Task: estimate the HSE result for an Y-site vacancy neighboring an O-site vacancy in cubic Y$_{2}$O$_{3}$ (charge 0, spin 1/2, on the Y site with 6 O at a mean 2.28 Å, about C1 symmetry, nucleus: Y with 6 O at 2.21 to 2.36 Å, 2.34 Å from the atom with the most spin) (remark: this charge is never the stable one; the isotropic part lacks core polarization).
Answer: isotropic ⁸⁹Y hyperfine coupling a 6.26 MHz and axial ⁸⁹Y hyperfine coupling b (A∥ = a + 2b) 0.17 MHz